Calculated properties

crystal; symmetry; case; method; result
CsVO2; P212121; -; r2SCAN+U; "mass density 4.65 g/cm³; decomposition energy ΔE_d (compound minus competing phases) 108 meV atom⁻¹"
Li2CaHf2N4; R-3m; -; r²SCAN; decomposition energy ΔE_d (compound minus competing phases) 0 meV atom⁻¹
Cd4ZnTe2Se3; R3m; -; r²SCAN; volume per atom 30 Å³ per atom
SnNbS2; R-3m; (01-18) surface; r2SCAN+rVV10; E_surf 0.6 J/m^2